First-principles data

| formula | space group | system | method | remark | ΔE relative to P-6m2 [meV/atom] |
|---|---|---|---|---|---|
| MoMn2N | R3m | - | HSE06 | doubtful: it includes the strain energy of another functional's geometry | -101.2 |
| HfZrN2 | P-6m2 | started as P3m1 | optB88-vdW | doubtful: it includes the strain energy of another functional's geometry | -0.01 |
| SnAuBa | Pmmm | - | HSE06 | doubtful: it includes the strain energy of another functional's geometry | 43.52 |
| GaAuSc | P-62m | - | SCAN | doubtful: it includes the strain energy of another functional's geometry | -19.54 |
| AuCaAs | P4/nmm | - | HSE06 | doubtful: it includes the strain energy of another functional's geometry | 120.8 |
| ZrTe | Fm-3m | - | RPA@r2SCAN | - | 409.9 |
| SrAgAs | I41md | - | rSCAN | doubtful: it includes the strain energy of another functional's geometry | 19.70 |